HSE06@PBE gives a sheet of InTe an E_vac − E_CBM of 3.53 eV.
r2SCAN+D3(BJ) predicts that a 2D sheet of stannic selenide has an E_vac − E_CBM of 5.21 eV.
PBE+D3(BJ) gives a 2D sheet of Ga2TeSe (two monolayers in the same orientation, tellurium above selenium) (remark: doubtful) an E_vac − E_CBM of 4.54 eV.
PBEsol gives a 2D sheet of tungsten(IV) sulfide (bilayer, one layer rotated by 180°, S directly above S) an E_vac − E_CBM of 3.90 eV.
r2SCAN+D3(BJ)-ATM gives a sheet of InGaSTe (two layers, parallel, S over Ga) (remark: doubtful) an E_vac − E_CBM of 3.50 eV.
HSE06 gives a 2D sheet of GST-124 (remark: doubtful) an E_vac − E_CBM of 4.13 eV.
HSEsol gives a 2D sheet of MoSSe (untwisted bilayer, S facing a hollow of the other layer) (remark: doubtful) an E_vac − E_CBM of 3.51 eV.
PBE+D3(BJ) predicts that a 2D sheet of indium(II) selenide (bilayer, 180° twist, Se above a hollow site) has an E_vac − E_CBM of 4.57 eV.
PBE+D3(BJ) gives a 2D sheet of MoSTe (untwisted bilayer, Te facing a hollow of the other layer) (remark: doubtful) an E_vac − E_CBM of 5.79 eV.
PBE+D3(BJ) gives a 2D sheet of SbGaSe2S (two monolayers stacked with a 180° twist, selenium above antimony) (remark: doubtful) an E_vac − E_CBM of 4.87 eV.
vdW-DF-C09 gives a 2D sheet of BiSbSe3 (two monolayers in the same orientation, selenium above antimony) (remark: doubtful) an E_vac − E_CBM of 4.93 eV.
HSE06@PBE predicts that a 2D sheet of dithallium oxide (bilayer, one layer rotated by 180°, Tl over deeper-lying Tl) has an E_vac − E_CBM of 3.94 eV.
PBE+D3(BJ) gives a 2D sheet of BiSbTe3 (bilayer, parallel stacking, Te over Te) an E_vac − E_CBM of 4.27 eV.
PBE+D3(BJ) predicts that a 2D sheet of platinum ditelluride (bilayer, parallel stacking, Te over Te) has an E_vac − E_CBM of 4.17 eV.
PBE+D3 gives a 2D sheet of BiSbSeTe2 (two monolayers in the same orientation, tellurium above selenium) (remark: doubtful) an E_vac − E_CBM of 4.43 eV.
HSEsol predicts that a sheet of ScGe2SbS5 (remark: doubtful) has an E_vac − E_CBM of 5.52 eV.
PBEsol gives a 2D sheet of plumbous bromide (bilayer, 0° twist, Br over deeper-lying Br) an E_vac − E_CBM of 4.36 eV.
r2SCAN predicts that a 2D sheet of lead monoselenide (two monolayers in the same orientation, lead above selenium) (remark: doubtful) has an E_vac − E_CBM of 5.85 eV.
PBE+D3(BJ) predicts that a sheet of Bi2Se2Te (two layers, parallel, Se over Se) has an E_vac − E_CBM of 4.72 eV.
MS2 predicts that a 2D sheet of platinic oxide (bilayer, one layer rotated by 180°, O over deeper-lying O) has an E_vac − E_CBM of 5.42 eV.
HSEsol gives a 2D sheet of zirconium disulphide (bilayer, 0° twist, S over deeper-lying S) an E_vac − E_CBM of 5.20 eV.
PBE+D3 gives a 2D sheet of GaInSe2 (bilayer, 180° twist, Se above a hollow site) (remark: doubtful) an E_vac − E_CBM of 4.80 eV.
PBE predicts that a 2D sheet of WSSe (untwisted bilayer, S facing a hollow of the other layer) (remark: doubtful) has an E_vac − E_CBM of 3.23 eV.
rev-vdW-DF2 predicts that a 2D sheet of TlLuPI (remark: doubtful) has an E_vac − E_CBM of 3.33 eV.